Calculations on Pd2Te7 (space group No. 148) with r2SCAN+rVV10 yield a modulus of rigidity of 25 GPa and an E-modulus of 67 GPa. Calculations on K2Sr14Ge3Te9 (space group R3) with r2SCAN+rVV10 yield a magnetic moment of 0.00 μ_B/atom. With r2SCAN, we obtain for GaInScO2 (space group No. 166) a ρ of 5.36 g/cm3, an energy relative to competing phases of 152 meV per atom, a cohesion energy of 5.12 eV per atom and a N(E_F) of 0.16 per eV per atom. With r2SCAN, we obtain for CdPd3 (space group No. 194) a modulus of rigidity of 29 GPa and an E-modulus of 82 GPa. Calculations on Zn3CdO4 (space group No. 63) with r2SCAN yield a ρ of 5.78 g/cm3, an energy relative to competing phases of 55 meV per atom and a cohesion energy of 3.57 eV per atom. With r2SCAN, we obtain for Sr6Nb7O21 (space group R-3) a ΔH_f of -3.12 eV per atom. With r2SCAN, we obtain for AlIrW (space group No. 216) a ΔH_f of -0.40 eV per atom. Calculations on Hf27Li9N32 (space group No. 166) with r2SCAN yield a modulus of rigidity of 167 GPa and an E-modulus of 400 GPa. With r2SCAN, we obtain for the CrTi2C3 (10-10) surface (space group No. 194) a specific surface energy of 2.47 J/m2. With r2SCAN+rVV10, we obtain for the (001) surface of LiBi4S7 (space group Cm) a specific surface energy of 0.34 J/m2. With r2SCAN+D4, we obtain for V2O5 (space group No. 11) a ΔH_f of -2.46 eV per atom. Experimentally, V2O5 (Pmmn) has a formation enthalpy of -1551.3 kJ/mol (298 K). With r2SCAN+rVV10, we obtain for the (111) surface of Sr4GeTe2 (space group Cc) (remark: perhaps lowered by a distortion) a specific surface energy of 0.65 J/m2. Calculations on As6S5 (space group No. 1) with r2SCAN+rVV10 yield a volume per atom of 25.7 Å3/atom. With r2SCAN, we obtain for GaPbF7 (space group No. 4) a theoretical band gap E_g of 1.97 eV. With HSEsol, we obtain for TaAlBa2O6 (space group No. 225) a ΔH_f of -3.23 eV per atom. With r2SCAN+rVV10, we obtain for PtSbI (space group P42/mmc) a ΔH_f of -0.38 eV per atom.